Crystal & Space group & System & Functional & Remark & Result \\
\hline
In$_{3}$LiAs$_{2}$Se$_{2}$ & P$\bar{4}$m2 & bands: hse06, direction: fastest, kelvin: 300, field: 100, length: 50 & ensemble Monte Carlo (on r²SCAN's valleys corrected by HSE06) & - & average electron velocity over the first 50 nm at 100 kV/cm 4.47 10⁷ cm/s; MC-simulated electron mobility μ$_{n}$ along the applied field 2100 cm² V⁻¹ s⁻¹ \\
Ti$_{3}$HfPb$_{4}$O$_{12}$ & I4mm & - & HSE06 & - & volume per atom 13.6 Å3/atom \\
Ga$_{2}$Sc$_{2}$Sr$_{3}$BaO$_{10}$ & P1 & - & DD-RSH-CAM with spin-orbit coupling & - & computed E$_{g}$^dir − E$_{g}$ (DD-RSH-CAM) 0.00 eV \\
nitrogen(III) fluoride (NF$_{3}$) & P2$_{1}$3 & - & HSE06 & - & computed smallest direct band-gap energy E$_{g}$,dir 9.30 eV \\
Ga$_{2}$ZnSiN$_{4}$ & I$\bar{4}$2m & - & r2SCAN & - & heat of formation -0.79 eV per atom \\
Ga$_{3}$Ir$_{3}$NbTa$_{2}$Li$_{3}$ & P3m1 & - & r²SCAN+rVV10 & - & G 94 GPa; modulus of elasticity in tension 243 GPa \\
PdHfGe & F$\bar{4}$3m & - & r2SCAN & - & volume per atom 18.9 Å3/atom \\
RuWB$_{4}$ & P$\bar{6}$m2 & - & r2SCAN & - & square root of the Fermi-surface average of v_F² 5.32 10⁵ m/s; plasma frequency for light polarized along a 3.68 eV; Drude plasma frequency for E ∥ b 3.68 eV; plasma frequency for light polarized along c 7.14 eV \\
NaNbTe2 & P63/mmc & - & r2SCAN & - & bulk modulus K 50 GPa \\
mercury(I) tungstate (Hg$_{2}$WO$_{4}$) & P2$_{1}$/c & - & HSE06 & - & computed smallest direct band-gap energy E$_{g}$,dir 3.46 eV; computed band gap in the presence of spin-orbit coupling 3.34 eV; crystal density 8.72 g/cm^3; formation energy ΔE$_{cp}$ relative to the most competing phases 6 meV per atom \\
(0001) In$_{2}$Lu$_{2}$Te$_{3}$Se surface & R3m & - & r2SCAN & may be polar & γ$_{surf}$ 0.38 J/m2 \\
IrBa$_{6}$Sb & R3 & - & r2SCAN & - & crystal density 4.11 g/cm^3; formation energy ΔE$_{cp}$ relative to the most competing phases 115 meV per atom; cohesive energy per atom 3.18 eV per atom; N(E$_{F}$) 0.56 per eV per atom \\
(100) IrLa$_{4}$O$_{7}$ surface & C2/m & - & r2SCAN & - & γ$_{surf}$ 1.03 J/m2 \\
La2CuFeO6 & R-3 & - & HSE06 & - & computed energy gap 1.48 eV \\
Sc$_{2}$Lu$_{2}$C$_{3}$ & I2$_{1}$3 & temperature: 600, carriers: holes, doping: 19 & AMSET, without screening, in r²SCAN with spin-orbit coupling & - & p-type carrier mobility at 600 K computed with AMSET 82 cm² V⁻¹ s⁻¹; Seebeck coefficient calculated with AMSET at 600 K and a hole concentration of 10¹⁹ cm⁻³ 309 μV/K; AMSET power factor S²σ at optimal hole doping at 600 K 24.4 μW/(cm K²) \\
BeIrB & Pnma & - & HSE06 & - & heat of formation -0.40 eV per atom \\
GaPt$_{2}$SbS$_{2}$ & P2$_{1}$ & - & HSE06 & - & volume per atom 18.1 Å3/atom \\
In$_{2}$CdLi & P4/mmm & - & r2SCAN & - & bulk modulus K 44 GPa \\
(010) SnZrO$_{4}$ surface & Pmmm & - & r2SCAN & may be polar & γ$_{surf}$ 1.30 J/m2 \\
Ga2Al3 & R-3m & - & revTPSS & - & volume per atom 16.4 Å3/atom \\
zircon-type ScAsO4 & I41/amd & - & r²SCAN, quasi-harmonic to first order & - & direction-averaged linear expansion coefficient α$_{L}$(300 K) computed with the r2SCAN functional 4.9 10⁻⁶/K; mean linear CTE (300–1000 K, r2SCAN) 6.2 10⁻⁶/K; mode-averaged Grüneisen parameter at 300 K calculated with the r²SCAN functional 0.87; α$_{V}$ B$_{T}$ (300 K, r²SCAN) 2.25 MPa/K \\
Ba3GaN3 & P21/c & temperature: 900, bands: hse06, carriers: electrons, doping: 19 & strained cells' levels (r²SCAN, without spin-orbit coupling) & - & conduction-band deformation potential 2.3 eV \\
Bi$_{3}$Pb & P$\bar{3}$m1 & spin polarisation off & r²SCAN+rVV10 & - & volume per atom 33.7 Å3/atom \\
CdGaAlSiAs4 & I-4 & - & r²SCANh & - & heat of formation -0.39 eV per atom \\